Computed values

compound & case & theory & remark & result \\
\hline
hydrogenated amorphous silicon carbonitride (SiCN:H) with 39% H (modelled as Si36N22C28H54) & reaction Si-N + H2 → Si-H + H-N of one molecule with one Si-N bond, at one 1.79 Å bond picked for a low transition state, with the attacked Si bonded to 1 N and 3 C, and the leaving N to 3 Si at angles of 106° and 115° to the bond & r²SCAN+rVV10 & barely checked against measurements; the glass is a bond-switching model; other bonds change too; probably about 0.2 eV too low, to judge by coupled cluster on molecules; the highest of 2 saddles & transition-state energy relative to the gas-phase molecule and pristine glass 1.64 eV; activation barrier ΔE‡ referenced to the molecule's most stable precursor state at the bond 1.74 eV \\
gas-phase dissociation [(CuI)2]⁻ (rearranged) → CuI⁻ + CuI & - & ωB97M-V//ωB97X-D3(BJ) & not checked against measurements & dissociation energy D_0 2.30 eV \\